Calculated properties

Formula, Symmetry, Case, Method, Result
ordered Sr₂Cd₀.₅Hg₀.₅As₂, #8, (001) in-plane biaxial strain of -1%, HSE06, maximum distance from Cd to its first-shell neighbors 2.850 Å; out-of-plane strain normal to (001) 0.998 %
CdZn3Se3Te, Pmm2, +2.4% uniaxial strain along [010], HSE06, maximum distance from Cd to its first-shell neighbors 2.658 Å; average Poisson strain -0.721 %
CdSn₂I₆, #12, "ε_[100] = +0.5%, uniaxial", r2SCAN+rVV10, maximum distance from Cd to its first-shell neighbors 3.033 Å; average Poisson strain -0.127 %
ordered Mg₀.₂₅Zn₀.₂₅Cd₀.₅Te, #8, (010) in-plane biaxial strain of +3%, r2SCAN, maximum distance from Cd to its first-shell neighbors 2.913 Å; out-of-plane strain normal to (010) -2.308 %
ordered Cd₀.₅Zn₀.₅Se₀.₅Te₀.₅, #24, at p = 6 GPa, HSE06, maximum distance from Cd to its first-shell neighbors 2.719 Å; (V − V0)/V0 -9.396 %
CdZn2SSe2, Cm, +2% uniaxial strain along [100], r2SCAN, maximum distance from Cd to its first-shell neighbors 2.664 Å; average Poisson strain -0.552 %
Rh2CdHg3, Cmmm, -1.5% uniaxial strain along [010], r2SCAN, maximum distance from Cd to its first-shell neighbors 2.992 Å; average Poisson strain 0.565 %
ordered Cd₀.₂₅Hg₀.₂₅Zn₀.₅Te, #8, "ε_[100] = -1%, uniaxial", HSE06, maximum distance from Cd to its first-shell neighbors 2.834 Å; average Poisson strain 0.261 %
ordered CdSnP₁.₅Sb₀.₅, #5, (010) in-plane biaxial strain of +1.5%, r2SCAN, maximum distance from Cd to its first-shell neighbors 2.807 Å; out-of-plane strain normal to (010) -1.698 %